DFT results

Ca-substituted perovskite SrZrO3 (6 Ca on Sr sites per 8 formula units), single quasirandom supercell, lattice fixed at its zero-stress parameters, P21/m phase, a ≤ b ≤ c in pseudocubic notation, single-domain state at 0 K by PBEsol (remark: the same calculation in r2SCAN+rVV10 missed its lab check) → isotropic average of the static dielectric tensor 38.7, a-axis static dielectric constant 50.8, static dielectric constant along b 35.3, static εr along c 30.1
monoclinic (P21/c) ZrO2 with La on 6.25% of the cation sites and compensating vacancies on 1.56% of the O sites, with the dopants filling adjacent cation planes in turn, normal to the polar phase's c axis, stress-free, Zr30La2O63 cell by HSE06 → direction-averaged clamped-strain static permittivity 20.2, lowest eigenvalue of the clamped static dielectric tensor 17.5, intermediate principal clamped static permittivity ε^S 20.3, maximum principal value of the clamped static dielectric tensor (constant strain) 22.8